With HSEsol, we obtain for MoCu2 in I4/mmm a bulk modulus of 199 GPa.